| formula | symmetry | case | functional | remark | result |
|---|---|---|---|---|---|
| Au3In | Pmmn | - | LDA | - | density of states N(E) averaged over approximately EF ± 0.2 eV 0.316 states/eV per atom |
| IrRh | Pmmm | (110) surface, 4.4 Å film | PBE | - | density of states N(E) averaged over approximately EF ± 0.2 eV 1.683 states/eV per atom |
| Li5Mg (10-10) | No. 189 | 9.1 Å film | PBEsol | - | density of states N(E) averaged over approximately EF ± 0.2 eV 0.551 states/eV per atom |
| nickel monosilicide | - | (001)-cut slab, about 8 Å thick | PBE | - | density of states N(E) averaged over approximately EF ± 0.2 eV 0.435 states/eV per atom |
| ScAu3 | P63/mmc | (0001) surface, 4.8 Å film | PBE | doubtful | density of states N(E) averaged over approximately EF ± 0.2 eV 0.404 states/eV per atom |
| WMo | No. 11 | - | r²SCAN | - | density of states N(E) averaged over approximately EF ± 0.2 eV 0.459 states/eV per atom; mean carrier speed at the Fermi energy 7.959 10⁵ m/s |
| PdAuSn8 | - | (010)-cut slab, about 12 Å thick (on the ordered crystal's own axes) | rev-vdW-DF2 | - | density of states N(E) averaged over approximately EF ± 0.2 eV 0.462 states/eV per atom |
| NiSi2 | Fm-3m | (111) surface, 12.4 Å film | LDA (VWN) | - | density of states N(E) averaged over approximately EF ± 0.2 eV 0.309 states/eV per atom |
| ThTl3 | Pm-3m | (111) surface, 8.2 Å film | r2SCAN+SOC | - | density of states N(E) averaged over approximately EF ± 0.2 eV 0.771 states/eV per atom |
| TaTe2 | P63/mmc | sheet, 2 layers | LDA (VWN) | - | density of states N(E) averaged over approximately EF ± 0.2 eV 0.907 states/eV per atom |
| lanthanum | - | (10-10)-cut slab, about 10 Å thick, with Y for the outermost La | PBE | - | density of states N(E) averaged over approximately EF ± 0.2 eV 2.025 states/eV per atom |
| moncheite (platinum ditelluride) | - | (11-20) slab, 4.1 Å film | PBE | - | density of states N(E) averaged over approximately EF ± 0.2 eV 0.567 states/eV per atom |
| zirconium disilicide (001) | No. 63 | 7.3 Å film | PBEsol | doubtful | density of states N(E) averaged over approximately EF ± 0.2 eV 0.387 states/eV per atom |
| Fe2Co2PtNi (010) | No. 38 | 7.3 Å film | PBEsol | - | density of states N(E) averaged over approximately EF ± 0.2 eV 1.063 states/eV per atom; electron spin polarization in an energy window around EF -64.76 %; largest local spin magnetic moment μ_spin 2.924 Bohr magnetons |
| PtCuSn2 | - | (10-10)-cut slab, about 11 Å thick, with Pb for the outermost Sn | PBE | - | density of states N(E) averaged over approximately EF ± 0.2 eV 0.461 states/eV per atom |
| hcp copper (0001) | - | 22.7 Å film | WC | - | density of states N(E) averaged over approximately EF ± 0.2 eV 0.340 states/eV per atom |
| CoNiSi | Pnma | (010) surface, 3.6 Å film | PBE | - | density of states N(E) averaged over approximately EF ± 0.2 eV 1.431 states/eV per atom |
| iron monoboride | - | (001)-cut slab, about 7 Å thick, with P for the outermost B | PBEsol | - | density of states N(E) averaged over approximately EF ± 0.2 eV 0.637 states/eV per atom; electron spin polarization in an energy window around EF -38.24 %; largest local spin magnetic moment μ_spin 1.448 Bohr magnetons |
| NiAu (10-10) | No. 166 | 4.9 Å film | PBE | - | density of states N(E) averaged over approximately EF ± 0.2 eV 1.389 states/eV per atom; electron spin polarization in an energy window around EF -73.69 %; largest local spin magnetic moment μ_spin 0.804 Bohr magnetons |
| Nb | - | (110) film, about 9 Å thick, with Ta for the outermost Nb | PBEsol | - | density of states N(E) averaged over approximately EF ± 0.2 eV 1.500 states/eV per atom |
| IrPtSi2 | No. 26 | - | PBE | - | density of states N(E) averaged over approximately EF ± 0.2 eV 0.150 states/eV per atom |
| MoPt2-type VNi2 (001) | - | 7.5 Å film | r2SCAN+rVV10 | - | density of states N(E) averaged over approximately EF ± 0.2 eV 1.353 states/eV per atom |
| La2C2IBr | No. 8 | two-dimensional crystal, 2 layers | PBE+D3(BJ) | - | density of states N(E) averaged over approximately EF ± 0.2 eV 0.334 states/eV per atom |
| YNbPd (110) | No. 107 | 9.1 Å film | PBE | - | density of states N(E) averaged over approximately EF ± 0.2 eV 1.070 states/eV per atom |